ordered In₀.₅Al₀.₅P (P-4m2), Hf incorporated on the In sublattice, under the most favourable growth conditions for the dopant, Δμ_Hf = -2.71 eV and Δμ_In = -0.6 eV relative to the elemental phases | r²SCAN with HSE06 band edges (remark: not checked against measurements) | formation energy in the +1 charge state with the Fermi level at the valence band maximum: 0.79 eV | E_form (EF at midgap): 1.93 eV
α-cristobalite SiO₂(101) with 4.9 Q³ silanols/nm², C atom (in C2H6OSSb; bonded to 3 H and C) of the adsorbed product of the step O-Sb(OEt)2* + H2S → O-Sb(OEt)(SH)* + EtOH (earlier: Sb(OEt)3 binds at O-H and loses OEt as EtOH), adsorbate coverage of 0.61 per nm² | PBEsol ΔSCF on r²SCAN+rVV10 geometries (remark: not checked against measurements; the product may have lower forms; less sure, as electrons probably drifted into a level that the hole pulls down) | core-level C 1s binding-energy shift (relative to C bonded to 3 H and C in gaseous Sb(OEt)3): -0.15 eV
amorphous gallium-zinc oxide (2:1 Ga:Zn), Zn atom (bonded to 6 O at 1.97 to 2.37 Å), sample 3, generated by quenching, no defect introduced | HSE06 on r²SCAN geometries (remark: such values missed their lab check; a learned potential made the glass) | ⁶⁷Zn quadrupole coupling C_Q (eQV_zz/h): 12.3 MHz
wurtzite BeO, B incorporated on the Be sublattice neighboring B incorporated on the Be sublattice, minimum-energy configuration at every charge state | r²SCAN (remark: not checked against measurements) | relaxation volume of the defect with charge 0: 2.4 Å³ | slope of the defect formation energy versus biaxial strain in the (001) plane (tensile positive) for charge state 0: -79 meV/% | strain derivative of the defect formation energy for uniaxial stress along [100] (tensile strain positive), charge state 0, minimum over defect orientations: -175 meV/% | strain sensitivity of the defect formation energy under [100] uniaxial tensile stress, signed maximum over orientations (q = 0): 76 meV/%
bare tetragonal SrTiO3(001), SrO-ended, recoil ejection of Sr from the surface, single trajectory, Sr bonded to 8 O atoms of the slab and 0.19 Å lower than the highest atom, given 11.77 eV of kinetic energy along the outward normal, 1.21 nm² supercell, T = 0 K | r²SCAN molecular dynamics | maximum restoring force F_max on Sr: 4.29 eV/Å | height of the Sr atom above its initial position when the force peaks: 2.47 Å | exit angle relative to the surface normal as the strontium breaks free: 1 deg | E_kin,∥(Sr) on clearing the surface: 0.00 eV | kinetic energy of the substrate when Sr clears the surface: 0.84 eV | max atomic displacement (slab atoms, at the time of Sr escape): 0.29 Å
cubic GaAs, O incorporated on the As sublattice neighboring Si incorporated on the Ga sublattice, charge +1, spin 1/2, about C1 symmetry, nucleus: Ga with 3 As at 2.45 to 2.48 Å, with the most spin | r²SCAN on HSE06 geometries (remark: this charge is never the stable one; the isotropic part lacks core polarization; in a test radical the isotropic part was over 25% off the all-electron value) | isotropic hf interaction constant a of ⁶⁹Ga: 1649 MHz | axial hyperfine coupling constant b of ⁶⁹Ga (with A∥ = a + 2b): 76.5 MHz
the second transition state in the aqueous cleavage of the Ga-O bond of Ga(OH)2(H2O)-OGa(OH)2(H2O) (a cluster model of Ga2O3) by NH3, 3 further explicit waters, etchant at 1 mol/L, a path on which the metal first binds the new group; at this point: Ga-O breaks | ωB97M-V/SMD//B3LYP-D4 | Wiberg bond order (WBO) of the gallium–oxygen bond to the leaving group: 0.12
In vacancy near the interface of pseudomorphic In₀.₅Ga₀.₅As on InP(001), 3.7-Å depth into InP relative to interface 1, bonded to 4 P atoms | HSE06 (remark: one site in one model; one charge is only metastable; the defect moves or rebonds away from this site; this method missed its lab check; includes rebonding) | trap energy ET − Ev in In₀.₅Ga₀.₅As band-edge reference, vertical transition +1 → 0: 1.22 eV | reorganization energy in the final charge state, q = +1 → 0: 0.51 eV | trap energy ET − Ev in In₀.₅Ga₀.₅As band-edge reference, vertical transition 0 → +1: 0.33 eV | reorganization energy in the final charge state, q = 0 → +1: 0.37 eV | configuration coordinate displacement ΔQ for the +1/0 transition: 25.6 amu^½ Å
CH₂CCHC* → CHCCHC* + H* on Rh(100) | rev-vdW-DF2 (remark: not checked against measurements) | reaction energy for separately adsorbed reactants and products: -0.41 eV
rhombohedral LaAlO₃, O vacancy defect, μ_tot(q = +1) = 1 μB, μ_tot(q = 0) = 0 μB | DD-r²SCAN (remark: such values missed their lab check) | E_rel (q = +1, from the q = 0 geometry): 1.09 eV | Huang–Rhys factor S for relaxation in charge state +1 from the geometry of charge state 0: 23 | effective phonon energy at charge +1, +1/0 configuration coordinate: 40 meV | E_rel (q = 0, from the q = +1 geometry): 1.03 eV | Huang–Rhys factor S for relaxation in charge state 0 from the geometry of charge state +1: 22 | effective phonon energy at charge 0, +1/0 configuration coordinate: 40 meV
bare AlN (10-10) substrate, C atom (in C12H10Co2O6; bonded to O and Co; one of 3 alike) of reacted dicobalt hexacarbonyl tert-butylacetylene (rearranged), adsorbate coverage of 0.59 per nm² | HSE06 ΔSCF on r²SCAN+rVV10 geometries (remark: its lab check passed, but had no case like this; other products may be lower; less sure, as electrons probably drifted into a level that the hole pulls down) | C 1s core-level binding energy (CLBE, from the surface's pre-adsorption vacuum level, aligned to one measured peak): 292.84 eV
BN (F-43m), Si on B's site next to a vacancy of N, charge +1, spin 1/2, about Cs symmetry | DD-PBE0 on HSE06 geometries | integrated spin density summed over all B sites: 0.64 electrons | integrated spin density summed over all N sites: 0.20 electrons | integrated spin density summed over all Si sites: 0.16 electrons
complex of one oxygen vacancy and 2 fluorine atoms near the a-Al₂O₃/a-SiO₂ interface, 1.7 Å deep in a-SiO₂, measured from interface 1 | HSE06 (remark: one site in one model; includes a wider rearrangement of the stack; its depth differs with its charge; not checked against measurements) | BE (positive if bound) vs. 2 separate interstitial F 4.7 Å into a-SiO₂, EF set at the a-Al₂O₃ VBM: 7.62 eV
aluminum-doped tetragonal ZrO₂ (space group P42/nmc) with Al on 12.5% of its cation sites and compensating vacancies on 3.12% of its O sites, epitaxially strained to the (001) plane of the polar phase at -2% biaxial strain, in its own lowest-energy orientation, single Zr₂₈Al₄O₆₂ SQS | PBEsol (remark: not checked against measurements; the tetragonal cell is distorted, and is tetragonal only on average) | minimum pseudocubic lattice parameter: 4.919 Å | intermediate pseudo-cubic cell parameter: 5.120 Å | longest pseudocubic axis: 5.173 Å
clean (-111) face of HfO₂ in the monoclinic phase, surface Hf atom (bonded to 6 O, and to Cl of the adsorbate; 1.3 Å below the adsorbate-free surface's top heavy atom; one of 3 alike) beside the adsorbed product of the step SiCl4 → SiCl3* + Cl*, adsorbate coverage of 0.76 per nm² | r²SCAN ΔSCF on r²SCAN+rVV10 geometries (remark: its lab check passed, but had no case like this; its calibration, in a metal, may not carry over; the product may have lower forms; less sure for a transition metal in a compound) | Hf 4f7/2 core-level binding energy (CLBE, from the surface's pre-adsorption vacuum level, aligned to one measured peak): 21.65 eV
beta-Ga₂O₃, Be incorporated on the Ga sublattice neighboring C incorporated on the O sublattice, charge +1, at a 4-fold site of Ga, 4-fold site of Ga and a 3-fold site of O, C1 symmetry | RPBE at r²SCAN's lattice | bond length r(C–O) in the defect centre: 1.279 Å | mean Be–O distance (defect Be to 2 O neighbours): 1.532 Å
reaction hfac* → CF3C(O)CC(CF3)O* + H* on Al/Cu-terminated η2-CuAl(001) (axes b < c < a), hfac: hexafluoroacetylacetonate | harmonic transition-state theory on optB88-vdW//rev-vdW-DF2 (remark: the same calculation in rev-vdW-DF2 missed its lab check on barriers; a much lower path may exist) | log10(k1/s⁻¹), forward step, T = 200 °C: -5.0 | log10(k1/s⁻¹), forward step, T = 300 °C: -1.7 | log10(k1/s⁻¹), forward step, T = 400 °C: 0.6 | 300 °C reverse rate constant per site at unit coverages, log10(k/s⁻¹): 2.6
clean (1-102) face of α-phase Al₂O₃, etch step *OH + *OH → *O + H2O(g) (H2O forming from OH and a neighbouring OH; once the site has reacted with 2 HCl), in-plane cell area of 1.22 nm² | HSE06-D3(BJ)//r²SCAN+rVV10 (remark: not checked against measurements; the initial surface may have a lower form) | reaction barrier: 1.56 eV | backward barrier from the surface-bound products: 0.09 eV
clean h-La₂O₃(0001) surface, Cl atom (bonded to 3 La of the surface) of reacted SiMe3Cl (split into C3H9Si (on O) and Cl (on La)), adsorbate coverage of 0.83 per nm² | HSE06 ΔSCF on r²SCAN+rVV10 geometries (remark: its lab check passed, but had no case like this; other products may be lower; a little less sure, as it converged slowly) | Cl 2p3/2 core-level binding energy (CLBE, from the surface's pre-adsorption vacuum level, aligned to one measured peak): 202.37 eV
aqueous-phase hydrolysis of the Sc-N linkage by water in the ScF₂(H₂O)-NHSc(OH)₂(H₂O) cluster representing ScN, microsolvated by 3 additional waters, hydrolysis in pure water | r²SCAN-D4/SMD//B3LYP-D4 (remark: this method missed its lab check; the change with temperature is unreliable; the metal has fewer neighbors than in many solids, so may react far more easily than its film; the metal may hold too few waters; ωB97M-V's barriers on metals are below measured ones; forms with a further bridge, which can be much lower, were left out) | log10(k_Eyring/s⁻¹) per bond at 80 °C in pure water: 6.8 | log10(k_Eyring/s⁻¹) per bond at 160 °C in pure water: 8.0
amorphous gallium-zinc oxide (1:2 Ga:Zn), O atom (bonded to 2 Ga and 2 Zn; 2.79 Å from the defect) at an O vacancy holding one H (charge -1; as H on metal; the missing O was bonded to 2 Ga and 1 Zn; nearest metals Zn at 1.8 Å, Ga at 1.9 Å, Ga at 2.1 Å, Zn at 2.7 Å and Ga at 3.4 Å) | LAK on r²SCAN geometries (remark: such values missed their lab check; a learned potential made the glass; metals trap two of the electrons, and in HSE06 such forms are almost never as stable as charge +1) | ¹⁷O C_Q: 2.16 MHz
wurtzite ZnO (P63mc), S on O's site, net spin 0 μB at charge +2 and 1 μB at charge +1 | HISS (remark: one charge is never the lowest (negative U); one vibration describes it poorly; such barriers missed their lab check, and real ones can be far lower) | hole capture barrier Eb (classical, CCD, initial charge state q = +1): 0.99 eV
monoclinic P21/c Hf₀.₅Zr₀.₅O₂ doped with 12.5% Ti on the cation sites, epitaxially strained to the (111) plane of the polar phase at +2% biaxial strain, in its own lowest-energy orientation, single Hf₁₄Zr₁₄Ti₄O₆₄ SQS | LDA (remark: not checked against measurements) | minimum pseudocubic lattice parameter: 4.865 Å | intermediate pseudo-cubic cell parameter: 5.031 Å | longest pseudocubic axis: 5.242 Å
Pb2ZrTiO6 (R3m), Pd on Zr's site, in the growth that favours it most, with chemical potentials relative to the elements of -0.15 eV for Pd and -9.04 eV for Zr | r²SCAN with HSE06 band edges (remark: not checked against measurements) | formation energy in the 0 charge state with the Fermi level at the valence band maximum: 0.88 eV | formation energy in the -1 charge state with the Fermi level at the valence band maximum: 2.72 eV | formation energy in the -2 charge state with the Fermi level at the valence band maximum: 4.49 eV | formation energy in the -3 charge state with the Fermi level at the valence band maximum: 6.85 eV | formation energy in the -4 charge state with the Fermi level at the valence band maximum: 9.07 eV | E_form (EF at midgap): 0.61 eV